| formula | symmetry | system | functional | remark | result |
|---|---|---|---|---|---|
| WO3 | P-421m | -2.25% biaxial strain in the (100) plane, other dimensions held | PET-OMat-S (machine-learned potential) | - | lowest Γ-point phonon frequency excluding acoustic modes (imaginary reported as negative) 46.33 cm⁻¹ |
| Ti3ReAu2 | #123 | - | HSE06 | - | lowest Γ-point phonon frequency excluding acoustic modes (imaginary reported as negative) 64.46 cm⁻¹ |
| HfGe3S2Se6 | Pm | - | rVV10 | - | lowest Γ-point phonon frequency excluding acoustic modes (imaginary reported as negative) 18.35 cm⁻¹ |
| SbP3O4F4 | #1 | cell parameters taken from AsP3O4F4 | rVV10 | - | lowest Γ-point phonon frequency excluding acoustic modes (imaginary reported as negative) 53.12 cm⁻¹ |
| Ba2CaRuO6 | #87 | - | SevenNet-l3i5 (machine-learned potential) | not the ground state | lowest Γ-point phonon frequency excluding acoustic modes (imaginary reported as negative) 37.12 cm⁻¹ |
| RbSc2Cl7 | Cmmm | +1.5% biaxial strain in the (001) plane | r2SCAN+D3(BJ) | - | lowest Γ-point phonon frequency excluding acoustic modes (imaginary reported as negative) 44.90 cm⁻¹; orientationally averaged electronic relative permittivity ε_r,∞ 3.437; long-wavelength index of refraction (isotropic average) 1.854 |
| Sc4PtIr3 | #139 | - | PBEsol | - | lowest Γ-point phonon frequency excluding acoustic modes (imaginary reported as negative) 88.82 cm⁻¹; ab-plane electron-phonon resistivity at room temperature 13.01 μΩ·cm; phonon resistivity ρ_ph parallel to c at room temperature 3.753 μΩ·cm; electron-phonon coupling strength λ 0.159; electron mean free path (EMFP) at room temperature 20.57 nm |
| GaAl3N2Sb2 | P3m1 | - | PBEsol | doubtful: it relaxed to a cell whose proportions differ from the given one's by over 8% | lowest Γ-point phonon frequency excluding acoustic modes (imaginary reported as negative) -39.99 cm⁻¹ |